{"compound": "Fe3Pd3Pt2", "space_group": "Cmmm", "method": "r2SCAN", "per-atom electron population of the occupied Fe(3d) states": 6.5, "DOS-weighted average of E − EF over occupied Fe 3d states [eV]": -3.62, "per-atom electron population of the occupied Pd(4d) states": 9.3, "DOS-weighted average of E − EF over occupied Pd 4d states [eV]": -3.34, "per-atom electron population of the occupied Pt(5d) states": 9.1, "DOS-weighted average of E − EF over occupied Pt 5d states [eV]": -3.55}
{"compound": "Fe2Ni5Pd5", "space_group": "C2/m", "method": "r2SCAN", "per-atom electron population of the occupied Fe(3d) states": 6.5, "DOS-weighted average of E − EF over occupied Fe 3d states [eV]": -3.71, "per-atom electron population of the occupied Ni(3d) states": 8.8, "DOS-weighted average of E − EF over occupied Ni 3d states [eV]": -1.98, "per-atom electron population of the occupied Pd(4d) states": 9.3, "DOS-weighted average of E − EF over occupied Pd 4d states [eV]": -3.36}
{"compound": "Tl2Zr(AsO4)2", "space_group": "P-3", "method": "r2SCAN", "per-atom electron population of the occupied Tl(6s) states": 1.9, "occupied Tl 6s band centre relative to the VBM [eV]": -2.41, "per-atom electron population of the occupied Tl(6p) states": 0.5, "occupied Tl 6p band centre relative to the VBM [eV]": -2.29, "per-atom electron population of the occupied Zr(4d) states": 1.7, "occupied Zr 4d band centre relative to the VBM [eV]": -3.52}
{"compound": "Sc3Mg", "space_group": "Immm", "method": "r2SCAN", "per-atom electron population of the occupied Sc(3d) states": 1.9, "DOS-weighted average of E − EF over occupied Sc 3d states [eV]": -0.80}
{"compound": "NbFeCoIr", "space_group": "Pmmm", "method": "r2SCAN", "per-atom electron population of the occupied Nb(4d) states": 4.3, "DOS-weighted average of E − EF over occupied Nb 4d states [eV]": -3.39, "per-atom electron population of the occupied Fe(3d) states": 6.7, "DOS-weighted average of E − EF over occupied Fe 3d states [eV]": -2.69, "per-atom electron population of the occupied Co(3d) states": 7.8, "DOS-weighted average of E − EF over occupied Co 3d states [eV]": -1.95}
{"compound": "Y3Rh2Ge7", "space_group": "Cmmm", "method": "r2SCAN", "per-atom electron population of the occupied Y(4d) states": 2.1, "DOS-weighted average of E − EF over occupied Y 4d states [eV]": -2.90, "per-atom electron population of the occupied Rh(4d) states": 8.4, "DOS-weighted average of E − EF over occupied Rh 4d states [eV]": -3.34, "per-atom electron population of the occupied Ge(4s) states": 1.4, "DOS-weighted average of E − EF over occupied Ge 4s states [eV]": -8.78}
{"compound": "Ti6C2O2N", "space_group": "C2/m", "method": "r2SCAN", "per-atom electron population of the occupied Ti(3d) states": 2.7, "DOS-weighted average of E − EF over occupied Ti 3d states [eV]": -3.21, "per-atom electron population of the occupied C(2p) states": 3.4, "DOS-weighted average of E − EF over occupied C 2p states [eV]": -4.15, "per-atom electron population of the occupied O(2p) states": 5.0, "DOS-weighted average of E − EF over occupied O 2p states [eV]": -7.35}
{"compound": "C28H28Br2Cd2N4O10", "space_group": "P-1", "method": "r²SCAN+rVV10", "per-atom electron population of the occupied C(2p) states": 2.7, "occupied C 2p band centre relative to the VBM [eV]": -5.05, "per-atom electron population of the occupied O(2p) states": 4.8, "occupied O 2p band centre relative to the VBM [eV]": -3.47, "per-atom electron population of the occupied Br(4p) states": 5.1, "occupied Br 4p band centre relative to the VBM [eV]": -2.60}
{"compound": "Ba2Pt4Ge3Bi", "space_group": "P-4m2", "method": "r2SCAN", "per-atom electron population of the occupied Ba(5p) states": 6.0, "DOS-weighted average of E − EF over occupied Ba 5p states [eV]": -13.38, "per-atom electron population of the occupied Pt(5d) states": 9.1, "DOS-weighted average of E − EF over occupied Pt 5d states [eV]": -3.37, "per-atom electron population of the occupied Ge(4s) states": 1.6, "DOS-weighted average of E − EF over occupied Ge 4s states [eV]": -8.72}
{"compound": "Ag3AuZn4", "space_group": "I4/mmm", "method": "r2SCAN", "per-atom electron population of the occupied Ag(4d) states": 9.9, "DOS-weighted average of E − EF over occupied Ag 4d states [eV]": -5.44, "per-atom electron population of the occupied Au(5d) states": 9.8, "DOS-weighted average of E − EF over occupied Au 5d states [eV]": -5.18, "per-atom electron population of the occupied Zn(3d) states": 10, "DOS-weighted average of E − EF over occupied Zn 3d states [eV]": -7.89}
{"compound": "CuSc2B4O10", "space_group": "P2_1/c", "method": "r²SCAN+U", "per-atom electron population of the occupied O(2p) states": 4.9, "occupied O 2p band centre relative to the VBM [eV]": -3.54}
{"compound": "Nb14VW", "space_group": "P4/mmm", "method": "r2SCAN", "per-atom electron population of the occupied Nb(4d) states": 4.3, "DOS-weighted average of E − EF over occupied Nb 4d states [eV]": -1.72, "per-atom electron population of the occupied V(3d) states": 3.7, "DOS-weighted average of E − EF over occupied V 3d states [eV]": -1.40, "per-atom electron population of the occupied W(5d) states": 4.9, "DOS-weighted average of E − EF over occupied W 5d states [eV]": -1.95}
{"compound": "Mg2CuGa", "space_group": "P2_1/m", "method": "r2SCAN", "per-atom electron population of the occupied Cu(3d) states": 9.8, "DOS-weighted average of E − EF over occupied Cu 3d states [eV]": -3.49, "per-atom electron population of the occupied Ga(4s) states": 1.6, "DOS-weighted average of E − EF over occupied Ga 4s states [eV]": -6.55, "per-atom electron population of the occupied Ga(4p) states": 3.4, "DOS-weighted average of E − EF over occupied Ga 4p states [eV]": -2.85}
{"compound": "La4AgIn12", "space_group": "Im-3m", "method": "r2SCAN", "per-atom electron population of the occupied La(5d) states": 2.4, "DOS-weighted average of E − EF over occupied La 5d states [eV]": -2.17, "per-atom electron population of the occupied La(4f) states": 0.1, "DOS-weighted average of E − EF over occupied La 4f states [eV]": -1.15, "per-atom electron population of the occupied Ag(4d) states": 9.7, "DOS-weighted average of E − EF over occupied Ag 4d states [eV]": -5.52}
{"compound": "U4Tc7Ge6", "space_group": "Im-3m", "method": "r2SCAN", "per-atom electron population of the occupied U(6d) states": 3.0, "DOS-weighted average of E − EF over occupied U 6d states [eV]": -3.18, "per-atom electron population of the occupied U(5f) states": 2.9, "DOS-weighted average of E − EF over occupied U 5f states [eV]": -1.03, "per-atom electron population of the occupied Tc(4d) states": 6.1, "DOS-weighted average of E − EF over occupied Tc 4d states [eV]": -2.18}
{"compound": "Ca3MgCu", "space_group": "P2_1/m", "method": "r2SCAN", "per-atom electron population of the occupied Cu(3d) states": 9.9, "DOS-weighted average of E − EF over occupied Cu 3d states [eV]": -2.98}
{"compound": "Ti3Co4Sn", "space_group": "P4/mmm", "method": "r2SCAN", "per-atom electron population of the occupied Ti(3d) states": 2.9, "DOS-weighted average of E − EF over occupied Ti 3d states [eV]": -2.39, "per-atom electron population of the occupied Co(3d) states": 7.8, "DOS-weighted average of E − EF over occupied Co 3d states [eV]": -2.52, "per-atom electron population of the occupied Sn(5s) states": 1.4, "DOS-weighted average of E − EF over occupied Sn 5s states [eV]": -8.96}
{"compound": "Sn2Nb2O7", "space_group": "C2/m", "method": "r2SCAN", "per-atom electron population of the occupied O(2p) states": 4.8, "occupied O 2p band centre relative to the VBM [eV]": -4.21}
{"compound": "Li2Ba3Cd2As4", "space_group": "P-3m1", "method": "r²SCAN+rVV10", "per-atom electron population of the occupied Ba(5p) states": 6.0, "occupied Ba 5p band centre relative to the VBM [eV]": -13.16, "per-atom electron population of the occupied Cd(4d) states": 10, "occupied Cd 4d band centre relative to the VBM [eV]": -8.72, "per-atom electron population of the occupied As(4s) states": 1.8, "occupied As 4s band centre relative to the VBM [eV]": -9.71}
{"compound": "LiTl", "space_group": "Cmce", "method": "r2SCAN", "per-atom electron population of the occupied Tl(6s) states": 1.5, "DOS-weighted average of E − EF over occupied Tl 6s states [eV]": -6.27, "per-atom electron population of the occupied Tl(6p) states": 2.1, "DOS-weighted average of E − EF over occupied Tl 6p states [eV]": -2.20}
{"compound": "BaRhIn3Sn", "space_group": "Pmma", "method": "r2SCAN", "per-atom electron population of the occupied In(5p) states": 2.1, "DOS-weighted average of E − EF over occupied In 5p states [eV]": -3.07, "per-atom electron population of the occupied Sn(5s) states": 1.4, "DOS-weighted average of E − EF over occupied Sn 5s states [eV]": -7.38, "per-atom electron population of the occupied Sn(5p) states": 2.7, "DOS-weighted average of E − EF over occupied Sn 5p states [eV]": -3.17}
{"compound": "Sc3SnTe2", "space_group": "C2/m", "method": "r²SCAN+rVV10", "per-atom electron population of the occupied Sc(3d) states": 1.9, "DOS-weighted average of E − EF over occupied Sc 3d states [eV]": -2.63, "per-atom electron population of the occupied Sn(5s) states": 1.5, "DOS-weighted average of E − EF over occupied Sn 5s states [eV]": -7.81, "per-atom electron population of the occupied Sn(5p) states": 3.4, "DOS-weighted average of E − EF over occupied Sn 5p states [eV]": -2.17}
{"compound": "C12H19Cl3O3Si2", "space_group": "P-1", "method": "r²SCAN+rVV10", "per-atom electron population of the occupied H(1s) states": 0.6, "occupied H 1s band centre relative to the VBM [eV]": -5.15, "per-atom electron population of the occupied Si(3p) states": 1.4, "occupied Si 3p band centre relative to the VBM [eV]": -4.22, "per-atom electron population of the occupied C(2p) states": 3.0, "occupied C 2p band centre relative to the VBM [eV]": -4.93}
{"compound": "La2CoIr3Si4", "space_group": "P-4m2", "method": "r2SCAN", "per-atom electron population of the occupied Ir(5d) states": 8.0, "DOS-weighted average of E − EF over occupied Ir 5d states [eV]": -3.67, "per-atom electron population of the occupied Si(3p) states": 2.8, "DOS-weighted average of E − EF over occupied Si 3p states [eV]": -4.02}
{"compound": "KGdCu2F8", "space_group": "I422", "method": "r²SCAN+U", "per-atom electron population of the occupied K(3p) states": 6.0, "occupied K 3p band centre relative to the VBM [eV]": -9.26, "per-atom electron population of the occupied Gd(5d) states": 0.9, "occupied Gd 5d band centre relative to the VBM [eV]": -2.81, "per-atom electron population of the occupied Gd(4f) states": 7.0, "occupied Gd 4f band centre relative to the VBM [eV]": -1.19}
{"compound": "SrPd6Ga12", "space_group": "R-3m", "method": "r2SCAN", "per-atom electron population of the occupied Pd(4d) states": 9.2, "DOS-weighted average of E − EF over occupied Pd 4d states [eV]": -3.85, "per-atom electron population of the occupied Ga(4s) states": 1.1, "DOS-weighted average of E − EF over occupied Ga 4s states [eV]": -6.57, "per-atom electron population of the occupied Ga(4p) states": 2.1, "DOS-weighted average of E − EF over occupied Ga 4p states [eV]": -3.73}
{"compound": "CsCdBi", "space_group": "P4/nmm", "method": "r²SCAN+rVV10", "per-atom electron population of the occupied Cs(5p) states": 6.0, "DOS-weighted average of E − EF over occupied Cs 5p states [eV]": -9.83, "per-atom electron population of the occupied Cd(4d) states": 10, "DOS-weighted average of E − EF over occupied Cd 4d states [eV]": -8.91, "per-atom electron population of the occupied Bi(6s) states": 1.9, "DOS-weighted average of E − EF over occupied Bi 6s states [eV]": -10.55}
{"compound": "Y3O", "space_group": "R-3c", "method": "r2SCAN", "per-atom electron population of the occupied Y(4d) states": 1.9, "DOS-weighted average of E − EF over occupied Y 4d states [eV]": -1.57, "per-atom electron population of the occupied O(2p) states": 4.9, "DOS-weighted average of E − EF over occupied O 2p states [eV]": -5.80}
{"compound": "YbPd2Al3", "space_group": "P6/mmm", "method": "r2SCAN", "per-atom electron population of the occupied Yb(5d) states": 1.8, "DOS-weighted average of E − EF over occupied Yb 5d states [eV]": -3.51, "per-atom electron population of the occupied Yb(4f) states": 13.7, "DOS-weighted average of E − EF over occupied Yb 4f states [eV]": -0.58, "per-atom electron population of the occupied Pd(4d) states": 9.3, "DOS-weighted average of E − EF over occupied Pd 4d states [eV]": -3.99}
{"compound": "C12H9O3PSe", "space_group": "R3c", "method": "r²SCAN+rVV10", "per-atom electron population of the occupied O(2p) states": 4.1, "occupied O 2p band centre relative to the VBM [eV]": -5.75, "per-atom electron population of the occupied Se(4p) states": 4.5, "occupied Se 4p band centre relative to the VBM [eV]": -0.79}
{"compound": "MgZrZn2", "space_group": "P4/mmm", "method": "r2SCAN", "per-atom electron population of the occupied Zr(4d) states": 3.6, "DOS-weighted average of E − EF over occupied Zr 4d states [eV]": -1.60, "per-atom electron population of the occupied Zn(3d) states": 10, "DOS-weighted average of E − EF over occupied Zn 3d states [eV]": -7.39}
{"compound": "NH4W(N2H5)S4", "space_group": "Pnma", "method": "r²SCAN+rVV10", "per-atom electron population of the occupied W(5d) states": 4.6, "occupied W 5d band centre relative to the VBM [eV]": -3.15, "per-atom electron population of the occupied N(2p) states": 3.9, "occupied N 2p band centre relative to the VBM [eV]": -8.18, "per-atom electron population of the occupied H(1s) states": 0.5, "occupied H 1s band centre relative to the VBM [eV]": -8.55}